DFT results

With PBEsol, we obtain for a neutral zinc vacancy in ordered Cd0.5Zn0.5S0.5Se0.5 (R3m, #160) (supercell of 28 atoms) an average displacement of first-nearest-neighbor atoms away from the defect site of -0.095 angstrom and a maximum displacement of a host atom from its unrelaxed position of 0.176 angstrom.